Computed values

rev-vdW-DF2 run on CH2CC/W(110) adsorption system finished: minimum adsorbate–surface C–W distance = 2.02 Å, largest C-C bond length inside the adsorbate = 1.44 Å, C–H bond distance in the adsorbate = 1.09 Å
hybrid DFT (HSE06) run on α-quartz SiO2 [P3221], C on Si's site next to a vacancy of O, charge +1, spin 1/2, about C1 symmetry, nucleus: O with 2 Si at 1.62 Å, 1.62 Å from the atom with the most spin, the higher in isotropic coupling's size of 2 such (remark: this charge is never the stable one) finished: ¹⁷O principal hyperfine coupling constant (smallest in magnitude) = -85.4 MHz, ¹⁷O A-tensor eigenvalue of intermediate magnitude = -86.5 MHz, ¹⁷O principal hyperfine coupling constant (largest in magnitude) = -111 MHz, core-polarisation term of the isotropic ¹⁷O HFCC = 4.71 MHz
r²SCAN-D4//ωB97X-D3(BJ) run on gaseous HfCl(NH3), name: amminechlorohafnium (remark: not checked against measurements) finished: ionisation energy (vertical) = 5.84 eV, adiabatic IP = 5.75 eV, electron affinity (vertical) = 0.25 eV
optB88-vdW//rev-vdW-DF2 run on Si(CH3)(OCH(CH2N(CH3)2)(CH3)) adsorbed on Ni(111) (remark: the same calculation in rev-vdW-DF2 missed its lab check) finished: formation energy, gas references CH4, SiH4, H2O, NH3 and H2 = 1.65 eV
r²SCAN+rVV10 on rescaled rev-vdW-DF2 geometries run on S in place of one Rh atom 4.0 Å below the Rh(110) surface (remark: the same calculation in rev-vdW-DF2 missed its lab check on pure metals) finished: formation energy of substitutional S on the Rh site relative to H2S(g) − H2(g) and Rh(s) = 0.90 eV, E_segr from a like site at 5.2 Å depth to this site (negative if exothermic) = -0.03 eV
a collision-limit estimate on PBE0-D3(BJ) run on gas-phase reaction PMe2(SiMe3) → PMe2 + SiMe3 (remark: not checked against measurements) finished: log10 k_∞ (s⁻¹), upper bound, 200 °C = -12.7, log10 k_∞ (s⁻¹), upper bound, 300 °C = -7.2, log10 k_∞ (s⁻¹), upper bound, 400 °C = -3.3
r²SCAN+rVV10 run on hydroxylated wurtzite ZnO(0001), with 5.6 bridging OH per nm², reaction Hf(NMe2)4 → Hf(NMe2)3* + NMe2* (with further changes of bonds; Hf(NMe2)4 = tetrakis(dimethylamido)hafnium), 1.08 nm² cell (remark: crowded by its periodic images; the polar slab has an unscreened field; the saddle may be that of another motion) finished: d_TS(Hf–O) of the bond formed in the reaction = 2.03 Å, d_TS(N–Zn) of the bond formed in the reaction = 1.97 Å, d_TS(Hf–N) of the bond cleaved in the reaction = 3.26 Å, lower bound on the imaginary frequency of the transition state = 114 cm^-1
DFT (r2SCAN) run on amorphous 3:2:1 indium-gallium-zinc oxide, O atom (bonded to 2 Ga and 1 Zn; 3.55 Å from the defect) at interstitial H (charge -1; as a hydroxyl; nearest metals Ga at 2.4 Å, Zn at 2.6 Å, In at 2.7 Å, Ga at 2.8 Å and In at 2.9 Å) (remark: not checked against measurements; a learned potential made the glass; it may ionize in a larger cell; metals trap two of the electrons, and in HSE06 such forms are almost never as stable as charge +1; without the cell's charged background, about 0.2 eV higher per unit of positive charge; with the core hole its sign may differ) finished: O 1s binding energy shift in the initial-state approximation, relative to the O mean in the pristine film = -0.24 eV, O 1s binding energy shift without final-state effects, relative to the same atom in the absence of the defect = 0.13 eV
PBEsol ΔSCF on r²SCAN+rVV10 geometries run on InGaZnO4 (amorphous, bare surface), surface Zn atom (bonded to 3 O, and to O of the adsorbate; 1.6 Å below the adsorbate-free surface's top heavy atom) beside intact adsorbed MeOH, coverage 0.86 × 10¹⁴ cm⁻² (remark: its lab check passed, but had no case like this; one small patch, and a learned potential made the glass) finished: Zn 2p3/2 binding energy shift relative to the substrate peak = 0.35 eV
harmonic transition-state theory on RPBE//rev-vdW-DF2 run on reaction Ru(C2H5)Cp(CO)2* + O* → Ru(C2H4)Cp(CO)2* + OH* on Ru(10-15) precovered with 5.9 O per nm², 1.69 nm² of surface per periodic cell (remark: the layer rearranges into a higher form than its reference, and a lower one may exist; the search may have missed a lower arrangement of the layer; may be too fast, as any rise to the separated fragments isn't counted) finished: log10 of the forward rate coefficient in s⁻¹ per surface site at 200 °C, for unit coverages of the reactants = -8.1, log10 of the forward rate coefficient in s⁻¹ per surface site at 300 °C, for unit coverages of the reactants = -4.4, log10 of the forward rate coefficient in s⁻¹ per surface site at 400 °C, for unit coverages of the reactants = -1.7
HSE06 (partly with r²SCAN force constants) + T-matrix and Boltzmann transport run on beta-SiC, iron interstitial, N_defect = 1e20 cm^-3, charge state +2, free-carrier scattering omitted (remark: the same calculation in r2SCAN missed its lab check on dopants that give free carriers; the defect's scattering is probably a little low; may not be converged in the phonon mesh) finished: phonon thermal conductivity at 300 K including only the defect's force-constant perturbation and not its mass = 368 W/m·K
LAK ΔSCF on r²SCAN geometries run on amorphous 2:3:1 indium-gallium-zinc oxide, metal with a share of the trapped electrons at interstitial H (charge -1; with two electrons trapped on metals) (remark: not checked against measurements; a learned potential made the glass; without the cell's charged background, about 0.2 eV higher per unit of positive charge; most sites may ionize in a larger cell; some sites include a lasting rearrangement of the glass; most sites are probably less stable than at charge +1) finished: average In 3d binding energy shift for 7 sites occupied by In, with respect to the In average in the defect-free film = -0.58 eV, In 3d binding energy minus its mean value in the defect-free film (minimum over 7 In sites) = -1.18 eV, In 3d chemical shift with respect to the average In 3d binding energy in the defect-free film, highest of 7 sites where that atom is indium = -0.36 eV